When Cs$_2$Pb$_2$AsP in #160 (2/2 superlattice) is calculated with HSE06 hybrid DFT, the mean atomic volume is 37.0 Å3/atom.